Computed values

BaSrFe4Se8 (space group #83) by SevenNet-0 (machine-learned potential) (remark: not the ground state) => E_f -0.73 eV/atom